DFT results

compound, space group, system, functional, remark, result
ordered W₀.₂₅Mo₀.₇₅O₃, Cm, -, rev-vdW-DF2, doubtful, directionally averaged hole effective mass (harmonic mean) 1.789 m0
MnTe (manganese(II) telluride), P6₃/mmc, "(11-20)-oriented surface, 8.4 Å thick film", DFT (PBE), not the ground state, surface energy 0.4 J/m^2
Fe2B, I4/mcm, "(101) surface, 4.7 Å film", MACE-MPA-0 (machine-learned potential), -, surface energy 2.7 J/m^2
SnSSe, P2/m, -, PBE+D3(BJ), -, unit cell dimension a 5.929 angstrom; lattice constant b 3.757 angstrom; unit cell dimension c 6.490 angstrom; ρ 5.277 g cm⁻³; avg. NN distance rNN 2.638 angstrom; lattice angle β of the conventional cell 90.63 deg
Ta₂C (ditantalum carbide), -, "film with its surfaces parallel to the (10-10) planes, with a thickness of about 8 Å", RPBE, -, DOS within ~0.2 eV of EF 0.810 states/eV per atom
Ti₂NbN₃(001), I4/mmm, 19.4 Å thick film, optB86b-vdW, -, DOS within ~0.2 eV of EF 0.457 states/eV per atom
Li4MgZnSiGeO8, Pm, -, DFT (PBEsol), doubtful, directionally averaged hole effective mass (harmonic mean) 2.859 m0
fluorite-type cobalt disilicide, -, "neutral Nᵢ center, 24 atoms per supercell", DFT (PBE), -, DOS within ~0.4 eV of EF 0.311 states/eV per atom
Mg₃AlSi₈, R-3m, -, WC, -, formation enthalpy 0.1 eV per atom
K₃PtO₂(100), P4₂/mnm, 6.3 Å thick film, DFT (PBE), -, avg. NN distance rNN 2.253 angstrom; separation of the film's two opposite outermost atomic planes 4.942 angstrom; shortest interatomic distance d_min 1.901 angstrom
Rh, -, "(001) film, about 12 Å thick", DFT (PBE), -, DOS within ~0.2 eV of EF 1.530 states/eV per atom
RuCoCu2, P3m1, "(11-20) surface, 7.7 Å film", DFT (PBEsol), -, magnetization M 0.5 μB per atom
C40 VSi2, P6422, "(0001) surface, 10.6 Å film", DFT (PBEsol), -, magnetization M 0.2 μB per atom
Si₃As₄, P31c, "Ga_Si center (site 2 of 2), 1-in-12 replacement", DFT (PBE), doubtful: it includes the strain energy of another functional's geometry, ΔE_sub -0.4 eV
GaAlO₃(0001), R-3, 4.4 Å thick film, DFT (PBEsol), -, ionization potential (IP) 5.9 eV
CsCl-type iron monoaluminide(110), -, 4.0 Å thick film, DFT (PBEsol), -, degree of spin polarisation around EF -48.56 %; largest local magnetic moment (spin contribution) 2.067 μB